- *MoCl$_5$ → *MoCl$_4$ + *Cl on NH*-precovered Mo(321), 10.8 NH* nm⁻², 1.11 nm² cell: harmonic transition-state theory on rev-vdW-DF2 (remark: this method missed its lab check on clean surfaces' barriers; the saddle has no imaginary mode on a rigid slab; the layer rearranges into a higher form than its reference, and a lower one may exist; may be too fast, as any rise to the separated fragments isn't counted) common logarithm of the reaction probability per surface collision from the gas phase at 300 °C, layer blocking not included 0.0
- the reaction HCOOH* → HCO* + OH* on Ru(10-15) precovered with 1.8 acac per nm², 1.69 nm² cell, acac: acetylacetonate: harmonic transition-state theory on rev-vdW-DF2 (remark: this method missed its lab check on clean surfaces' barriers; any barrier to entering the layer is left out) common logarithm of the reaction probability per surface collision from the gas phase at 300 °C, layer blocking not included 0.0